First-principles data

a shorted capacitor of wurtzite AlN (0001) between C-ended TiC(111) electrodes, 8 cation planes thick, rock-salt TiC strained to fit the film, abrupt single-domain model by r2SCAN+rVV10 (remark: this method missed its lab check; includes any change in the interface's bonding) => change in the electron barrier on polarization switching (pointing away from the electrode minus toward it) -2.71 eV, change in the electron barrier on polarization switching (pointing away from the electrode minus toward it, scaled to a thick film) -2.48 eV, effective screening length -0.081 Å
ferroelectric Pca2_1 Hf0.5Zr0.5O2(001) film sandwiched between Ni(110) electrodes under short-circuit conditions, 8 cation layers, ordered cation arrangement, fcc nickel pseudomorphic to the film, single ferroelectric domain, abrupt junctions, P relative to centrosymmetric cubic fluorite by PBEsol with a finer k-mesh on r2SCAN+rVV10 geometries (remark: the same calculation in r2SCAN+rVV10 missed its lab check; includes any change in the interface's bonding) => change in the electron barrier on polarization switching (pointing away from the electrode minus toward it) -0.52 eV
ferroelectric Pca2_1 Hf0.5Zr0.5O2(111) film sandwiched between Ru(0001) electrodes under short-circuit conditions, 6 cation planes thick, ordered alloy, at +1% biaxial strain, hcp Ru strained to fit the film, abrupt single-domain model, polarization counted from cubic fluorite by RPBE on r2SCAN+rVV10 geometries (remark: the same calculation in r2SCAN+rVV10 missed its lab check; includes any change in the interface's bonding) => change in the electron barrier on polarization switching (pointing away from the electrode minus toward it) -0.18 eV
a shorted capacitor of wurtzite Al0.67Sc0.33N (0001) between Ta-ended TaN(111) electrodes, 8 cation planes thick, ordered alloy with zigzag chains of the rarer cation, rock-salt TaN strained to fit the film, abrupt single-domain model by LDA on r2SCAN+rVV10 geometries (remark: the same calculation in r2SCAN+rVV10 missed its lab check; the electrode is strained by up to 5.4%; a band edge is near the Fermi level in r2SCAN+rVV10, so carriers may spill into the film; includes any change in the interface's bonding) => change in the electron barrier on polarization switching (pointing away from the electrode minus toward it) 0.66 eV
short-circuited Rh(110)/wurtzite AlN(0001)/Rh(110) capacitor, 8 cation planes in the film, lattice mismatch taken up by straining the fcc rhodium, sharp-interface monodomain model by TASK on r2SCAN+rVV10 geometries (remark: the same calculation in r2SCAN+rVV10 missed its lab check; includes any change in the interface's bonding) => change in the electron barrier on polarization switching (pointing away from the electrode minus toward it) 1.12 eV
MFM capacitor at 0 V (ferroelectric: tetragonal P4mm BaTiO3 (001), both electrodes: Au (001)), 17 cation planes thick, ending in TiO2, fcc Au strained to fit the film, abrupt single-domain model by TASK on r2SCAN+rVV10 geometries (remark: the same calculation in r2SCAN+rVV10 missed its lab check; sensitive to the k-mesh; carriers spilled into the film in r2SCAN+rVV10, so barriers and fields reflect a pinned band edge, not the interface; includes any change in the interface's bonding) => change in the electron barrier on polarization switching (pointing away from the electrode minus toward it) 0.22 eV
wurtzite-type AlN(0001) layer contacted on both sides by grounded TiN(110) electrodes, film: 8 cation layers, single domain, electrodes: cubic (B1) TiN strained to film, interfaces: abrupt by RPBE on r2SCAN+rVV10 geometries (remark: the same calculation in r2SCAN+rVV10 missed its lab check; the electrode is strained by up to 6.0%; includes any change in the interface's bonding) => change in the electron barrier on polarization switching (pointing away from the electrode minus toward it) 1.38 eV
wurtzite-type Al0.75Sc0.25N(0001) capacitor with Ta-terminated TaC(111) electrodes at zero bias, 8 cation layers, ordered alloy whose minority cations form zigzag chains, rocksalt TaC pseudomorphic to the film, single ferroelectric domain, abrupt junctions by r2SCAN+rVV10 (remark: this method missed its lab check; includes any change in the interface's bonding) => change in the electron barrier on polarization switching (pointing away from the electrode minus toward it) 0.92 eV, change in the electron barrier on polarization switching (pointing away from the electrode minus toward it, scaled to a thick film) 0.97 eV, effective screening length 0.037 Å